First-principles data

Crystal; Symmetry; Case; Method; Remark; Result
TlBaPbF5; Ama2, no. 40; -; r²SCAN; -; volume 21 Å^3/atom
LiVO2(OH)2; Fdd2, no. 43; -; r²SCAN; -; volume 9 Å^3/atom
Li2EuTe2; P-3m1, no. 164; -; r2SCAN+rVV10; -; volume 28 Å^3/atom
GaSb, doped with 10^19.51 cm⁻³ Zn, grown at 400 °C with anion share 0.8 and 10^−1 bar of hydrogen, annealed at 400 °C; -; -; r2SCAN; an upper limit; log10 of the compensating charge concentration in cm⁻³ 12
LaAu(1 0 0) slab; Pnma, no. 62; -; PBE; -; work function φ 3.6 eV
Ca2(PF6)2ClF; P-1, no. 2; site: Ca2; PBEsol, at the excited state's structure; -; Ce³⁺ 5d-to-CB energy separation ΔE 1.60 eV
LiAlTiO4; Imma, no. 74; -; r²SCAN; -; "density 3.55 g/cc; decomposition energy (negative if stable) 39 meV/atom; cohesive energy 6.13 eV per atom"
Hf2WB6; R-3m, no. 166; H interstitial defect; r²SCAN; -; "Eb of one added H atom -2.19 eV; volume change on inserting one H atom 4.8 Å3; change in the cell's net magnetic moment due to a single hydrogen interstitial 0.00 μ_B"